Relaxed structures from a DFT study of S on Si's site at the 30° Shockley partial in Si (Fd-3m)

They can include metastable forms and reference structures, such as a clean host or a free molecule. Learned potentials proposed many of the starting structures, and made any amorphous part.

The defect in the dipole's cell (SSi575, charge +2), relaxed in r2SCAN:
576
Lattice="20.5541 -18.8822 0.9265 19.5229 18.8822 -0.7957 0 0 15.3992" pbc="T T T"
Si 11.998 9.026 -0.32
Si 27.568 9.826 -0.264
Si 16.501 5.888 -0.152
Si 25.383 6.673 -0.177
Si 25.363 9.022 -0.185
Si 14.237 9.806 -0.202
Si 14.265 12.173 -0.181
Si 21.015 2.747 -0.05
Si 16.549 3.532 -0.087
Si 23.222 3.535 -0.077
Si 23.173 5.888 -0.127
Si 18.726 6.668 -0.125
Si 18.709 9.024 -0.138
Si 20.932 9.806 -0.134
Si 20.941 12.162 -0.104
Si 23.16 12.949 -0.131
Si 16.506 12.951 -0.114
Si 23.193 15.305 -0.064
Si 16.56 15.31 -0.04
Si 18.803 16.106 -0.015
Si 12.378 -0.411 0.14
Si 18.906 -0.397 0.079
Si 14.55 0.389 0.066
Si 21.107 0.394 0.055
Si 12.421 -2.778 0.266
Si 10.288 -6.035 0.436
Si 10.283 -3.726 0.437
Si 30.313 -3.467 0.423
Si 30.343 -5.851 0.505
Si 8.048 -6.725 0.556
Si 5.877 -2.773 0.672
Si 5.952 -0.392 0.85
Si 32.593 -2.712 0.85
Si 3.787 0.408 0.942
Si 39.552 -0.408 1.069
Si 37.363 0.399 1.122
Si 4.064 2.763 1.164
Si 6.332 3.527 1.244
Si 32.825 -0.373 1.284
Si 6.377 5.893 1.319
Si 33.11 3.597 1.436
Si 33.128 5.94 1.481
Si 8.626 6.644 1.519
Si 28.702 6.719 1.609
Si 28.688 9.058 1.632
Si 10.882 9.833 1.579
Si 9.185 -0.624 1.717
Si 10.949 2.695 1.68
Si 30.896 2.859 1.651
Si 13.138 5.878 1.68
Si 26.506 5.903 1.736
Si 15.361 9.028 1.737
Si 24.35 2.758 1.848
Si 13.173 3.515 1.761
Si 26.549 3.549 1.787
Si 19.843 5.883 1.81
Si 15.369 6.667 1.758
Si 22.06 6.665 1.799
Si 22.039 9.018 1.787
Si 17.592 9.808 1.784
Si 24.255 9.8 1.75
Si 24.255 12.149 1.776
Si 17.61 12.168 1.814
Si 19.839 12.953 1.83
Si 28.798 -0.362 1.941
Si 24.46 0.402 1.93
Si 17.677 2.745 1.861
Si 19.894 3.529 1.866
Si 19.887 15.31 1.903
Si 22.113 16.107 1.885
Si 15.593 -0.4 2.041
Si 22.259 -0.391 1.971
Si 11.245 0.368 2.037
Si 17.797 0.393 2.002
Si 17.967 -16.113 2.097
Si 20.194 -15.317 2.08
Si 20.161 -3.541 2.112
Si 15.723 -2.753 2.128
Si 22.372 -2.74 2.117
Si 20.243 -12.958 2.152
Si 15.818 -12.163 2.205
Si 22.476 -12.173 2.168
Si 15.817 -9.813 2.23
Si 22.489 -9.809 2.198
Si 18.034 -9.031 2.193
Si 24.734 -9.037 2.245
Si 18.007 -6.678 2.179
Si 24.686 -6.657 2.223
Si 13.569 -5.905 2.243
Si 20.225 -5.895 2.169
Si 13.525 -3.553 2.192
S 26.92 -3.546 2.246
Si 11.388 -9.064 2.349
Si 26.949 -5.949 2.316
Si 9.169 -2.884 2.329
Si 29.189 -2.673 2.306
Si 30.891 0.589 2.272
Si 29.207 -9.854 2.403
Si 11.374 -6.726 2.372
Si 31.465 -6.669 2.465
Si 6.943 -5.956 2.501
Si 6.961 -3.617 2.547
Si 33.711 -5.909 2.663
Si 33.751 -3.546 2.742
Si 7.256 0.365 2.698
Si 36.019 -2.772 2.82
Si 2.716 -0.407 2.861
Si 0.526 0.399 2.913
Si 36.292 -0.417 3.04
Si 34.128 0.386 3.135
Si 7.477 2.706 3.152
Si 34.202 2.766 3.311
Si 32.029 6.717 3.425
Si 9.747 3.432 3.537
Si 29.797 3.718 3.543
Si 9.754 5.825 3.478
Si 29.789 6.027 3.543
Si 11.999 9.026 3.535
Si 11.99 6.646 3.578
Si 27.583 9.811 3.585
Si 14.317 2.736 3.727
Si 27.655 2.783 3.714
Si 16.495 5.884 3.699
Si 23.184 5.884 3.721
Si 18.721 6.666 3.727
Si 25.394 6.676 3.671
Si 18.708 9.023 3.711
Si 25.369 9.026 3.664
Si 14.236 9.811 3.651
Si 20.932 9.807 3.715
Si 14.26 12.18 3.678
Si 20.947 12.164 3.744
Si 16.5 12.954 3.742
Si 23.169 12.951 3.717
Si 21.025 2.746 3.798
Si 16.542 3.526 3.766
Si 23.233 3.529 3.773
Si 16.549 15.313 3.821
Si 23.215 15.309 3.781
Si 18.789 16.106 3.842
Si 18.951 -0.395 3.917
Si 25.542 -0.391 3.879
Si 14.437 0.386 3.948
Si 21.153 0.394 3.898
Si 27.708 0.417 3.856
Si 21.276 -16.116 3.998
Si 16.886 -15.314 4.046
Si 23.518 -15.323 4.022
Si 23.519 -3.563 4.037
Si 19.051 -2.748 4.028
Si 12.224 -0.428 4.047
Si 16.917 -12.958 4.112
Si 23.575 -12.963 4.097
Si 19.137 -12.174 4.086
Si 19.142 -9.818 4.114
Si 21.367 -9.039 4.12
Si 21.336 -6.684 4.103
Si 16.9 -5.893 4.106
Si 23.564 -5.911 4.146
Si 16.844 -3.541 4.052
Si 12.414 -2.774 4.123
Si 25.736 -2.742 4.139
Si 25.818 -12.192 4.161
Si 12.508 -9.834 4.245
Si 25.842 -9.823 4.187
Si 14.713 -9.029 4.165
Si 14.69 -6.681 4.156
Si 28.08 -9.048 4.293
Si 28.113 -6.654 4.284
Si 10.244 -5.914 4.293
Si 10.224 -3.554 4.301
Si 30.355 -3.469 4.318
Si 8.046 -6.725 4.408
Si 30.353 -5.852 4.353
Si 5.918 -2.792 4.514
Si 6.131 -0.43 4.637
Si 32.646 -2.726 4.659
Si 3.924 0.391 4.746
Si 30.94 0.612 4.726
Si 32.992 -0.398 5.035
Si 39.493 -0.408 4.958
Si 37.3 0.397 5.025
Si 4.083 2.755 5.003
Si 6.346 3.518 5.077
Si 6.385 5.887 5.161
Si 33.137 3.614 5.256
Si 33.141 5.952 5.326
Si 30.936 2.868 5.375
Si 8.63 6.647 5.361
Si 10.88 9.838 5.43
Si 10.921 2.681 5.545
Si 13.128 5.868 5.534
Si 28.699 6.722 5.507
Si 28.688 9.059 5.505
Si 13.158 3.5 5.615
Si 26.544 3.55 5.64
Si 26.501 5.903 5.593
Si 15.362 6.659 5.608
Si 22.062 6.663 5.644
Si 15.359 9.022 5.586
Si 22.039 9.016 5.635
Si 17.592 9.804 5.633
Si 24.254 9.798 5.6
Si 24.25 12.146 5.63
Si 28.996 -0.352 5.705
Si 17.683 2.746 5.707
Si 24.354 2.734 5.696
Si 19.898 3.529 5.713
Si 19.846 5.883 5.656
Si 17.614 12.163 5.661
Si 19.843 12.951 5.677
Si 19.895 15.309 5.745
Si 22.123 16.107 5.725
Si 15.63 -0.401 5.845
Si 22.246 -0.402 5.848
Si 17.825 0.394 5.823
Si 24.447 0.369 5.825
Si 20.183 -15.32 5.937
Si 17.955 -16.116 5.957
Si 20.234 -12.963 6.005
Si 22.464 -12.178 6.022
Si 22.483 -9.819 6.049
Si 18.038 -9.027 6.044
Si 18.009 -6.675 6.033
Si 20.227 -5.894 6.024
Si 13.532 -3.556 6.041
Si 20.184 -3.542 5.954
Si 15.729 -2.754 5.969
Si 22.406 -2.75 5.966
Si 11.087 0.349 5.987
Si 15.828 -12.155 6.051
Si 15.822 -9.806 6.08
Si 24.717 -9.043 6.099
Si 24.711 -6.681 6.08
Si 13.575 -5.908 6.085
Si 26.95 -3.532 6.071
Si 11.388 -9.068 6.174
Si 11.378 -6.731 6.173
Si 26.944 -5.894 6.165
Si 29.169 -2.68 6.151
Si 29.205 -9.849 6.254
Si 31.458 -6.663 6.328
Si 9.143 -2.874 6.307
Si 6.937 -5.959 6.355
Si 6.942 -3.622 6.427
Si 33.7 -5.899 6.523
Si 33.734 -3.532 6.611
Si 35.997 -2.763 6.679
Si 2.778 -0.406 6.657
Si 0.585 0.397 6.723
Si 7.09 0.394 6.652
Si 36.157 -0.4 6.937
Si 9.14 -0.621 6.962
Si 33.951 0.424 7.049
Si 7.447 2.724 7.022
Si 34.161 2.786 7.168
Si 9.746 5.832 7.331
Si 32.033 6.718 7.273
Si 9.731 3.443 7.392
Si 29.855 3.548 7.38
Si 29.833 5.909 7.387
Si 11.985 6.648 7.428
Si 11.997 9.027 7.383
Si 27.568 9.825 7.435
Si 16.501 5.888 7.548
Si 25.384 6.672 7.523
Si 25.364 9.021 7.515
Si 14.236 9.808 7.498
Si 14.264 12.175 7.522
Si 27.852 0.426 7.638
Si 14.33 2.736 7.573
Si 21.02 2.74 7.648
Si 27.664 2.771 7.557
Si 16.549 3.532 7.613
Si 23.23 3.521 7.617
Si 23.177 5.877 7.567
Si 18.726 6.668 7.575
Si 18.709 9.024 7.562
Si 20.932 9.806 7.565
Si 20.941 12.163 7.596
Si 23.16 12.949 7.569
Si 16.505 12.952 7.586
Si 23.192 15.305 7.637
Si 25.643 -0.394 7.727
Si 16.56 15.311 7.661
Si 18.802 16.106 7.685
Si 21.289 -16.117 7.841
Si 12.378 -0.409 7.84
Si 18.915 -0.399 7.777
Si 14.55 0.389 7.766
Si 21.118 0.387 7.756
Si 16.864 -15.317 7.901
Si 23.529 -15.327 7.863
Si 23.58 -12.967 7.94
Si 19.131 -12.176 7.938
Si 16.845 -3.539 7.899
Si 23.533 -3.542 7.91
Si 19.056 -2.751 7.871
Si 25.75 -2.74 7.943
Si 16.909 -12.96 7.964
Si 25.823 -12.199 8.006
Si 19.143 -9.819 7.965
Si 25.845 -9.83 8.033
Si 14.708 -9.033 8.015
Si 21.367 -9.037 7.97
Si 14.681 -6.683 8.008
Si 21.35 -6.68 7.953
Si 16.892 -5.892 7.956
Si 23.576 -5.898 7.983
Si 12.423 -2.777 7.966
Si 12.494 -9.818 8.095
Si 28.097 -6.667 8.114
Si 10.289 -6.035 8.136
Si 10.284 -3.726 8.137
Si 28.082 -9.047 8.152
Si 30.329 -5.838 8.208
Si 30.341 -3.449 8.155
Si 8.048 -6.726 8.255
Si 5.876 -2.773 8.372
Si 32.607 -2.712 8.535
Si 5.951 -0.392 8.55
Si 3.786 0.408 8.642
Si 39.553 -0.409 8.769
Si 37.363 0.397 8.822
Si 4.063 2.762 8.864
Si 6.332 3.527 8.944
Si 32.825 -0.373 8.984
Si 6.377 5.891 9.019
Si 33.118 3.611 9.135
Si 33.135 5.949 9.18
Si 8.625 6.645 9.219
Si 28.703 6.72 9.308
Si 28.689 9.058 9.331
Si 10.878 9.837 9.279
Si 9.185 -0.624 9.417
Si 10.948 2.698 9.381
Si 30.91 2.879 9.351
Si 13.137 5.879 9.38
Si 26.507 5.901 9.436
Si 15.359 9.029 9.437
Si 24.255 9.799 9.449
Si 24.353 2.749 9.546
Si 13.173 3.516 9.46
Si 26.55 3.548 9.485
Si 19.844 5.881 9.507
Si 15.368 6.667 9.457
Si 22.062 6.66 9.494
Si 22.041 9.014 9.484
Si 17.591 9.809 9.484
Si 24.255 12.148 9.475
Si 17.609 12.168 9.514
Si 19.838 12.953 9.53
Si 28.837 -0.374 9.643
Si 24.475 0.396 9.629
Si 17.68 2.744 9.559
Si 19.897 3.527 9.562
Si 19.883 15.31 9.605
Si 22.11 16.106 9.586
Si 15.596 -0.4 9.739
Si 22.273 -0.4 9.672
Si 11.244 0.37 9.737
Si 17.801 0.391 9.698
Si 17.965 -16.116 9.797
Si 20.191 -15.321 9.78
Si 20.176 -3.539 9.808
Si 15.731 -2.753 9.824
Si 22.39 -2.751 9.809
Si 20.238 -12.965 9.851
Si 15.823 -12.157 9.905
Si 22.468 -12.183 9.868
Si 15.821 -9.808 9.93
Si 22.484 -9.824 9.896
Si 18.037 -9.028 9.892
Si 24.716 -9.046 9.943
Si 18.012 -6.675 9.878
Si 24.708 -6.685 9.92
Si 13.571 -5.905 9.942
Si 20.229 -5.892 9.867
Si 13.53 -3.552 9.891
Si 26.913 -3.532 9.911
Si 11.389 -9.064 10.049
Si 26.936 -5.894 10.002
Si 9.169 -2.884 10.028
Si 29.13 -2.699 10
Si 30.896 0.619 9.959
Si 29.204 -9.856 10.103
Si 11.375 -6.726 10.071
Si 31.458 -6.664 10.164
Si 6.943 -5.957 10.2
Si 6.961 -3.618 10.247
Si 33.705 -5.906 10.363
Si 33.749 -3.543 10.441
Si 7.256 0.365 10.399
Si 36.015 -2.773 10.52
Si 2.716 -0.407 10.561
Si 0.525 0.397 10.614
Si 36.292 -0.419 10.74
Si 34.129 0.385 10.832
Si 7.477 2.706 10.852
Si 34.201 2.766 11.01
Si 32.03 6.719 11.125
Si 9.746 3.436 11.239
Si 29.795 3.722 11.242
Si 9.752 5.83 11.18
Si 29.79 6.03 11.244
Si 11.996 9.027 11.232
Si 11.989 6.647 11.278
Si 27.584 9.811 11.285
Si 14.317 2.736 11.426
Si 27.657 2.777 11.411
Si 16.496 5.883 11.398
Si 23.184 5.886 11.419
Si 18.722 6.665 11.424
Si 25.394 6.677 11.369
Si 18.708 9.022 11.409
Si 25.37 9.026 11.364
Si 14.233 9.812 11.351
Si 20.933 9.805 11.413
Si 14.257 12.181 11.375
Si 20.947 12.163 11.442
Si 16.497 12.954 11.443
Si 23.169 12.95 11.416
Si 27.699 0.411 11.533
Si 21.025 2.747 11.497
Si 16.543 3.526 11.463
Si 23.231 3.532 11.465
Si 16.54 15.313 11.524
Si 23.214 15.308 11.48
Si 18.783 16.106 11.545
Si 18.952 -0.395 11.616
Si 25.528 -0.39 11.602
Si 14.437 0.386 11.646
Si 21.154 0.394 11.589
Si 21.275 -16.117 11.698
Si 16.885 -15.314 11.746
Si 23.517 -15.325 11.723
Si 19.057 -2.747 11.722
Si 12.224 -0.428 11.746
Si 16.917 -12.958 11.812
Si 23.574 -12.966 11.795
Si 19.137 -12.175 11.785
Si 19.142 -9.818 11.814
Si 21.366 -9.038 11.817
Si 21.344 -6.683 11.8
Si 16.902 -5.892 11.804
Si 23.568 -5.904 11.824
Si 23.519 -3.55 11.754
Si 16.848 -3.541 11.753
Si 12.416 -2.774 11.821
Si 25.726 -2.735 11.789
Si 25.817 -12.193 11.861
Si 12.509 -9.832 11.945
Si 25.843 -9.826 11.88
Si 14.714 -9.028 11.865
Si 14.691 -6.68 11.856
Si 28.1 -6.668 11.944
Si 28.082 -9.046 11.998
Si 10.245 -5.915 11.993
Si 30.335 -5.843 12.047
Si 10.225 -3.554 11.999
Si 30.353 -3.456 11.98
Si 8.046 -6.725 12.107
Si 5.918 -2.792 12.214
Si 6.131 -0.43 12.337
Si 32.632 -2.732 12.36
Si 3.924 0.391 12.446
Si 30.945 0.618 12.412
Si 32.99 -0.403 12.729
Si 39.492 -0.408 12.66
Si 37.299 0.396 12.725
Si 4.083 2.755 12.703
Si 6.346 3.518 12.778
Si 6.385 5.888 12.86
Si 33.136 3.615 12.955
Si 33.141 5.952 13.025
Si 30.935 2.869 13.071
Si 8.628 6.651 13.069
Si 10.878 9.838 13.13
Si 10.922 2.681 13.245
Si 13.129 5.868 13.232
Si 28.699 6.723 13.207
Si 28.689 9.06 13.206
Si 13.158 3.5 13.314
Si 26.542 3.553 13.333
Si 26.501 5.905 13.293
Si 15.362 6.659 13.307
Si 22.062 6.665 13.343
Si 15.359 9.022 13.284
Si 22.039 9.017 13.334
Si 17.592 9.803 13.332
Si 24.254 9.798 13.299
Si 24.25 12.146 13.33
Si 28.995 -0.348 13.381
Si 17.682 2.746 13.406
Si 24.343 2.761 13.404
Si 19.897 3.53 13.41
Si 19.845 5.884 13.355
Si 17.614 12.162 13.359
Si 19.843 12.95 13.376
Si 19.895 15.308 13.445
Si 22.123 16.107 13.424
Si 15.629 -0.4 13.544
Si 17.823 0.394 13.52
Si 24.425 0.405 13.503
Si 20.182 -15.321 13.637
Si 22.382 -2.742 13.646
Si 22.236 -0.394 13.551
Si 17.953 -16.117 13.657
Si 20.233 -12.963 13.704
Si 22.464 -12.179 13.72
Si 22.482 -9.82 13.745
Si 18.038 -9.027 13.744
Si 18.009 -6.675 13.733
Si 20.227 -5.894 13.718
Si 13.532 -3.556 13.74
Si 20.166 -3.541 13.666
Si 26.95 -3.536 13.735
Si 15.729 -2.754 13.668
Si 11.088 0.349 13.686
Si 15.828 -12.155 13.751
Si 15.822 -9.806 13.78
Si 24.717 -9.044 13.791
Si 24.707 -6.682 13.759
Si 13.575 -5.908 13.785
Si 26.94 -5.896 13.833
Si 29.164 -2.676 13.821
Si 11.389 -9.067 13.874
Si 11.378 -6.731 13.872
Si 29.201 -9.842 13.955
Si 31.454 -6.663 14.008
Si 9.144 -2.874 14.005
Si 6.937 -5.959 14.055
Si 6.943 -3.622 14.125
Si 33.696 -5.901 14.222
Si 33.716 -3.535 14.31
Si 35.985 -2.764 14.387
Si 2.778 -0.406 14.357
Si 0.585 0.398 14.423
Si 7.09 0.393 14.351
Si 36.154 -0.4 14.638
Si 9.141 -0.621 14.661
Si 33.947 0.422 14.742
Si 7.448 2.723 14.721
Si 34.158 2.783 14.867
Si 9.747 5.83 15.031
Si 32.032 6.716 14.973
Si 9.732 3.441 15.093
Si 29.854 3.545 15.077
Si 29.832 5.908 15.087
Si 11.986 6.646 15.128
Si 27.857 0.432 15.313
Si 14.33 2.736 15.273
Si 27.66 2.779 15.254
Si 25.634 -0.344 15.42
Si 21.29 -16.115 15.54
Si 25.65 -2.692 15.477
Si 16.862 -15.318 15.601
Si 23.53 -15.325 15.563
Si 23.581 -12.964 15.639
Si 19.131 -12.177 15.637
Si 23.479 -3.56 15.617
Si 16.834 -3.539 15.603
Si 19.041 -2.748 15.576
Si 16.907 -12.961 15.664
Si 25.824 -12.197 15.706
Si 19.141 -9.82 15.665
Si 25.843 -9.825 15.727
Si 14.706 -9.034 15.715
Si 21.367 -9.039 15.667
Si 14.679 -6.684 15.708
Si 21.34 -6.684 15.651
Si 16.89 -5.893 15.656
Si 23.57 -5.911 15.664
Si 12.493 -9.819 15.795
Si 28.102 -6.638 15.785
Si 28.076 -9.038 15.862
